compound & symmetry & theory & remark & electron band mass [m_e] \\
\hline
ordered Ga$_{0.2}$Al$_{0.8}$Sb & I$\bar{4}$m2 & r2SCAN meta-GGA & - & 0.17 \\
B$_{3}$PAsSb & Cm & DFT-LDA & - & 0.30 \\
InGaSeS & Pm & DFT (PBEsol) & - & 0.34 \\
YNbO$_{4}$ & I4$_{1}$/amd & r2SCAN meta-GGA & - & 1.03 \\
Rb3WO3F3 & R3 & TASK & - & 5.27 \\
AlSiO3 & P-31m & HSE06 hybrid DFT & doubtful & 1.08 \\
AgHg2LuSe2S2 & Cm & r2SCAN meta-GGA & - & 0.11 \\
BaSrSnO$_{4}$ & Cmcm & DFT (PBEsol) & - & 0.36 \\
Pb$_{3}$Sn$_{2}$S$_{3}$Se$_{2}$ & R3m & r2SCAN meta-GGA & doubtful: the gap is so narrow that the bands may be inverted & 0.11 \\
Li$_{2}$SiSSe$_{2}$ & Cmc2$_{1}$ & optB88-vdW & - & 0.59 \\
TiP$_{2}$S$_{6}$ & R3 & r²SCAN+D3(BJ)-ATM & - & 1.66 \\
AlGa2InS6 & #8 & r2SCAN meta-GGA & - & 0.18 \\
Be$_{2}$CdZnTe$_{4}$ & I$\bar{4}$ & DFT (PBEsol) & doubtful & 0.34 \\
Li2AcBS4 & I-42m & DFT (PBEsol) & - & 0.45 \\
Mg$_{2}$CaI$_{6}$ & C2/m & rVV10 & doubtful & 0.30 \\
Cs$_{2}$K$_{3}$NaH$_{4}$Br$_{2}$ & Amm2 & BEEF-vdW & - & 0.60 \\
RbZnSbI$_{6}$ & P312 & DFT (PBEsol) & doubtful & 1.38 \\
MgZn7SSe7 & P3m1 & r2SCAN meta-GGA & - & 0.15 \\
LiTaSe$_{2}$ & P$\bar{6}$m2 & r2SCAN meta-GGA & - & 0.58 \\
LiScSeTe & P3m1 & MVS & - & 1.11 \\
ordered PtAs$_{0.5}$P$_{1.5}$ & P2$_{1}$ & DFT (PBEsol) & - & 0.19 \\
NaBaP & P$\bar{6}$2m & DFT-LDA & - & 0.30 \\
Li$_{2}$MgGeSeS$_{3}$ & P1 & DFT (PBEsol) & doubtful & 0.71 \\
Rb$_{2}$AgZrOF$_{5}$ & I4mm & r²SCAN+D3(BJ)-ATM & - & 0.56 \\